Calculated properties

amorphous oxide of Ga and Zn in the atomic ratio 2:1, Ga atom (bonded to 4 O; 3.62 Å from the defect) at an O vacancy (charge 0; the missing O was bonded to 2 Ga and 1 Zn; nearest metals Ga at 1.5 Å, Ga at 1.7 Å, Zn at 2.6 Å, Zn at 3.2 Å and Ga at 3.6 Å) | LAK on r²SCAN geometries (remark: such values missed their lab check; a learned potential made the glass) | quadrupole coupling C_Q of ⁷¹Ga: -6.7 MHz
amorphous oxide of Ga and Zn in the atomic ratio 5:1, Ga atom (bonded to 4 O at 1.81 to 1.90 Å), melt-quench model no. 4, without defects | HSE06 on r²SCAN geometries (remark: such values missed their lab check; a learned potential made the glass) | quadrupole coupling C_Q of ⁷¹Ga: -19.9 MHz